According to DFT-PBEsol, Al2Ca in Fd-3m (remark: not checked against measurements) has a Schottky defect formation energy per formula unit (defects far apart) of 4.29 eV, an antisite pair formation energy (defects far apart) of 2.97 eV, a Al Frenkel pair formation energy (defects far apart) of 4.28 eV and a Ca Frenkel pair formation energy (defects far apart) of 6.34 eV.

According to RPBE, ZrSi in Cmcm (remark: not checked against measurements) has a Schottky defect formation energy per formula unit (defects far apart) of 4.20 eV, an antisite pair formation energy (defects far apart) of 7.77 eV, a Zr Frenkel pair formation energy (defects far apart) of 10.82 eV and a Si Frenkel pair formation energy (defects far apart) of 6.45 eV.